Calculated properties

1. BaB2C2 (#140): r²SCAN in-plane (ab) hole effective mass 0.71 m₀, hole mass parallel to the c-axis 0.69 m₀